DFT results

formula & symmetry & theory & result \\
\hline
Na$_4$CdP$_2$ & R$\bar{3}$m & r²SCAN+rVV10 & valence-band hole effective mass within the ab plane 1.3 m_0; c-axis hole mass m$_h$,c 1.9 m_0 \\
LiCeBr5 & C2/c & r²SCAN+rVV10 & hole effective mass along a direction 6° from [101] 2.5 m_0; hole effective mass along a direction 6° from [10$\bar{1}$] 5.2 m_0; hole effective mass along the b axis 8.4 m_0 \\
Ba$_2$CdSbP & P2$_1$/m & r²SCAN+rVV10 & hole effective mass along the b axis 0.11 m_0; m$_h$* (5° from c) 0.57 m_0; hole eff. mass (5° from bc-plane normal) 1.7 m_0 \\
RhBO3 & R-3c & r²SCAN & valence-band hole effective mass within the ab plane 3.6 m_0; c-axis hole mass m$_h$,c 2.6 m_0 \\
Rb$_2$ScPuSe$_4$ & P2/m & r²SCAN+rVV10 & hole effective mass along the b axis 0.27 m_0; valence-band hole effective mass at an angle of 5° to a 0.85 m_0; hole effective mass at 5° from the normal to the ab plane 5.0 m_0 \\
C$_{10}$H$_{14}$CuO$_4$ & P2$_1$/c & r²SCAN+rVV10 & hole effective mass along the b axis 11 m_0; hole eff. mass (3° from bc-plane normal) 22 m_0 \\
TlGaOS & Pca2$_1$ & r²SCAN+rVV10 & c-axis hole mass m$_h$,c 0.41 m_0; hole effective mass along the a axis 1.1 m_0; hole effective mass along the b axis 32 m_0 \\
Zn2SnO4 & P4122 & r²SCAN & valence-band hole effective mass within the ab plane 2.6 m_0; c-axis hole mass m$_h$,c 8.3 m_0 \\
LaTaN$_3$ & P2$_1$/c & r²SCAN & valence-band hole effective mass at an angle of 10° to a 0.75 m_0; hole effective mass at 10° from the normal to the ab plane 1.0 m_0; hole effective mass along the b axis 1.6 m_0 \\
Ga$_2$SnTe$_4$ & Cccm & r²SCAN+rVV10 & hole effective mass along the b axis 0.42 m_0; c-axis hole mass m$_h$,c 0.60 m_0; hole effective mass along the a axis 0.88 m_0 \\
Mn$_9$(PO$_4$)$_8$ & P$\bar{1}$ & r²SCAN+U & hole effective mass along the b axis 16 m_0 \\
RbNiRhS$_3$ & P2$_1$/m & r²SCAN & hole effective mass along the b axis 0.72 m_0; effective mass of holes in the [101] direction 4.3 m_0 \\